Calculated properties

With HSE06, we obtain for Cd2Zn2S3Se [R3m] a calculated Eg of 2.20 eV.
With GGA-PBEsol, we obtain for Mg3Cd3Se2Te4 [P3m1, #156] a cell volume per atom of 31.3 Å³ per atom.
With PET-OMat-S (machine-learned potential), we obtain for Pb5SSe3Te [I4mm] (-2.25% uniaxial strain along [001]) (remark: without LO-TO splitting) a top zone-centre optical mode of 190 cm-1.
With GGA-PBEsol, we obtain for Cd3SnTe4 [I-42m, #121] a cell volume per atom of 36.8 Å³ per atom.
Calculations on Nb6RuAlC4 [P-6m2] with HSE06 yield a calculated Eg of 0.00 eV.
With vdW-DF-cx, we obtain for NiAuIn4 [P4/mmm] (remark: doubtful: the cell and its end members may not have kept one structure) a formation energy referenced to the Fm-3m phases of AuIn2 and NiIn2 of 5.816 meV/atom.
Calculations on MgCd2Zn2O5 [R3m, #160] (+1% biaxial strain in the (10-10) plane) with HSE06 yield a lowest optical phonon frequency at Γ (imaginary shown as negative) of 38.09 cm-1.
With vdW-DF-C09, we obtain for CoPdAgIn [Pmmm] (+1.5% shear strain between [001] and [010]) (remark: doubtful: it relaxed to a cell whose proportions differ from the given one's by over 8%) a total magnetic moment per atom of 0.25 Bohr magnetons per atom.
With HSE06, we obtain for Sn2PbSi [P-6m2, #187] (-2% uniaxial strain along [0001]) an energy difference ΔE with respect to the unstrained lattice of 3.840 meV/atom and a uniaxial stress σ (positive in tension) of -1.894 GPa.
With r²SCAN, we obtain for HfZrIn [P4/nmm, #129] a lowest optical phonon frequency at Γ (imaginary shown as negative) of 72.49 cm-1.
Calculations on In2GaAlP3Sb [Cm, #8] (+1% biaxial strain in the (001) plane) with HSE06 yield a calculated minimum direct band gap of 0.945 eV, an energy difference ΔE with respect to the unstrained lattice of 1.596 meV/atom and a half-trace of the in-plane stress tensor (compression negative) of 1.013 GPa.
With r²SCAN, we obtain for Mg2Au3Zn3 [Amm2, #38] (on the lattice of Mg2Ir3Zn3) a density of states N(E) averaged over approximately EF ± 0.2 eV of 0.209 states/eV per atom.